According to HISS, fluorine interstitial near the heterointerface of an amorphous Al2O3 film on amorphous InGaZn4O7 (on the a-Al2O3 side, 3.7 Å from interface 1, bonds to Al: 1 at charge +1, 2 at charge -1) (remark: one site in one model; a metastable level in HSE06; includes a wider rearrangement of the stack; involves a charge at which the stack's own anions bond to each other; the defect moves or rebonds away from this site; its depth differs with its charge; the same calculation in HSE06 missed its lab check) has a (+1/0) charge transition level above the VBM of amorphous InGaZn4O7 of 1.85 eV.

According to HISS, interstitial O near the interface of amorphous HfO2 on amorphous InGaZn4O7 (0.1 Å into the amorphous HfO2 from interface 2, bonded to 1 O at charge +2, bonded to 2 Hf + 1 In at charge -2) (remark: one site in one model; the same calculation in HSE06 missed its lab check) has a (+2/+1) charge transition level above the VBM of amorphous InGaZn4O7 of 1.27 eV and a (+1/0) charge transition level above the VBM of amorphous InGaZn4O7 of 2.03 eV.